Q: What does HSE06 give for a NdOCl(103) slab [P4/nmm] (Cl-terminated, with NdO beneath, from the bulk band edges) (remark: 4f levels left out)?
A: The CBM depth below vacuum is 1.1 eV.

Q: What does r²SCAN give for a chalcopyrite CaGeN2(110) slab (N-terminated, with CaGe beneath)?
A: The surface energy per unit area is 1.5 J m⁻².